DFT results

## K3WO4F in P-43m
TASK results
remark: doubtful
electron effective mass: 6.96 m_e

## TaVO5 in Pmc21
PBEsol results
electron effective mass: 1.67 m_e

## Sr2AuBiO6 in C2/m
r2SCAN results
remark: doubtful
electron effective mass: 0.69 m_e

## GaAl4As5 in I-4m2, uniaxial strain ∥ [110]: +1%
r2SCAN+rVV10 results
remark: doubtful
electron effective mass: 0.32 m_e

## Cd4SSe3 in Pmm2, in the Hg4SSe3 lattice
r2SCAN+rVV10 results
electron effective mass: 0.10 m_e

## C9H3Cl2NO2S in C2/c, at a pressure of 1.5 GPa
r2SCAN+D3(BJ) results
electron effective mass: 3.07 m_e

## C6H2Br2N2O in P212121, at a pressure of 1 GPa
r2SCAN+D3(BJ) results
electron effective mass: 3.54 m_e

## ZrPt2SSe5 in Cm
rev-vdW-DF2 results
remark: doubtful: the gap is so narrow that the bands may be inverted
electron effective mass: 0.35 m_e

## BaSbH in P1, +1.5% biaxial strain in the (010) plane
r2SCAN results
remark: doubtful
electron effective mass: 0.23 m_e

## Al4N3P in Cm
r2SCAN results
electron effective mass: 0.29 m_e

## Al2Ge2O7 in C2/c
PBEsol results
electron effective mass: 0.38 m_e

## La3LuSc2O9 in P3m1
PBEsol results
electron effective mass: 1.84 m_e

## CsZnP in P-6m2
BEEF-vdW results
electron effective mass: 0.12 m_e

## 2H-CuAlO2 in P63/mmc, +1.5% biaxial strain in the (10-10) plane, other dimensions held
PBEsol results
electron effective mass: 0.63 m_e

## TlNbOBr4 in C2, (010) plane strained biaxially by -0.8%
LDA results
electron effective mass: 0.76 m_e

## KNaTl2Cl8 in I-4, uniaxial strain ∥ [100]: -1%
PBEsol results
electron effective mass: 0.52 m_e

## Cd5ZnSTe5 in P3m1
HSE06 results
electron effective mass: 0.13 m_e

## CaPb3Ge2O8 in C2, uniaxial strain ∥ [010]: -1%
HSE06 results
electron effective mass: 1.22 m_e

## K2SiBr6 in I4/m
PBEsol results
electron effective mass: 0.47 m_e

## yttrium niobate in I41/amd
PBEsol results
electron effective mass: 0.99 m_e

## Ba2PbTe3 in P-3m1, (0001)-plane biaxial strain: +2%, cell clamped out of plane
r2SCAN results
electron effective mass: 0.30 m_e

## Ca2ZnO3 in P-3m1
HSE06 results
electron effective mass: 0.38 m_e

## PbAg2GeO4 in I222
PBEsol results
electron effective mass: 0.74 m_e

## Cd4SSe2Te in Pmm2, at 2 GPa
PBEsol results
electron effective mass: 0.06 m_e